Task: estimate the r²SCAN result for N-site P paired with a missing N atom in gallium nitride (net magnetization 1 μB (q = 0), 0 μB (q = -1)) (remark: such values missed their lab check).
Answer: emission linewidth at 0 K for hole capture by the -1 charge state 0.38 eV

Q: What does HSE give for Bi on La's site in hexagonal La2O3 in P-3m1 (net spin 1 μB at charge +1 and 0 μB at charge 0) (remark: one charge is never the lowest (negative U); such values missed their lab check)?
A: The spectral width of the emission at T = 0 K (e⁻ capture, initial q = +1) is 0.49 eV.

Task: estimate the HISS result for In-site Ag in indium phosphide (net magnetization 2 μB (q = 0), 1 μB (q = -1)) (remark: such values missed their lab check).
Answer: spectral width of the emission at T = 0 K (e⁻ capture, initial q = 0) 0.13 eV and emission linewidth at 0 K for hole capture by the -1 charge state 0.12 eV

Task: estimate the r²SCAN result for B-site vanadium in c-boron nitride (net magnetization 0 μB (q = +2), 1 μB (q = +1)) (remark: such values missed their lab check).
Answer: spectral width of the emission at T = 0 K (e⁻ capture, initial q = +2) 0.60 eV